DFT results

Formula, Symmetry, Theory, Volume [Å³/atom]
Fr4S5U, "I4, tetragonal", r2SCAN+rVV10, 37
AcLaSb4Th2, "P2/m, monoclinic", r2SCAN+rVV10, 34